Simulation summary

Within r²SCAN, a Ga atom (with a share of the trapped electrons; neighbours O at 1.81, 1.86 and 1.92 Å; nearest metal In at 2.59 Å; 2.5 Å from the defect) at interstitial H (charge -1; as a hydroxyl; nearest metals Zn at 2.4 Å, Zn at 2.5 Å, Ga at 2.5 Å, Ga at 2.5 Å and In at 2.8 Å) in amorphous InGaZnO4 (remark: such values missed their lab check; a learned potential made the glass; metals trap two of the electrons, and in HSE06 such forms are almost never as stable as charge +1; the sign means little, as η is near 1) is found to have a C_Q(⁷¹Ga) of 22.5 MHz and an asymmetry parameter of the nuclear quadrupole interaction of 0.92.